crystal  symmetry  method  electron effective mass [m_e]  measured
cuprite-type Ag2O  -  r2SCAN meta-GGA  0.53  electron mass = 0.7 m_e
monoclinic Fe1 P1 S1  P2_1/c  r2SCAN meta-GGA  2.02  -
InSeI  P3m1  r2SCAN meta-GGA  0.19  -
monoclinic Ag1 I1 P8  P2_1/m  r2SCAN meta-GGA  0.27  -
tetragonal Au2 Bi1 Cs1  P4/nmm  r²SCAN+rVV10  0.18  -
BaCuSbSe3  Cc  r2SCAN meta-GGA  0.32  -
monoclinic In1 Nb1 O6 Pb2  Cm  r2SCAN meta-GGA  0.50  -
tetragonal Ga1 Li1 O2  I-42d  r2SCAN meta-GGA  0.42  -
cubic Al1 Ba2 Bi1 O6  Fm-3m  r2SCAN meta-GGA  0.17  -
rhombohedral Br2 Pb1  R-3m  r²SCAN+rVV10  0.51  -
Pb2IBr2Cl  Pmc21  r²SCAN+rVV10  0.71  -
monoclinic I4 In3 Tl1  Pm  r2SCAN meta-GGA  0.28  -
MoTeS  P63mc  r2SCAN meta-GGA  0.51  -
monoclinic Bi1 K1 O2  C2/c  r2SCAN meta-GGA  0.67  -
monoclinic O4 Te1 Zn1  P2/c  r2SCAN meta-GGA  0.28  -
RbH  Pm-3m  r²SCAN+rVV10  0.41  -
tetragonal Ga1 Li1 Se2  I4/mcm  r2SCAN meta-GGA  0.35  -
AgNbO3  Ima2  r2SCAN meta-GGA  0.80  -
tetragonal Ag2 Ga1 I1 Se2  I-4m2  r²SCAN+rVV10  0.11  -
orthorhombic In1 P1 S1 Zn1  Pca2_1  r2SCAN meta-GGA  0.15  -
monoclinic Cl1 I2 Rh1  C2/m  r²SCAN+rVV10  1.17  -
rhombohedral In4 P6 Sr3 Zn2  R-3m  r2SCAN meta-GGA  0.23  -
trigonal Ga1 O6 Sb1 Sn1  P312  r2SCAN meta-GGA  0.22  -
LiSi2N3  Cmc21  r2SCAN meta-GGA  0.78  -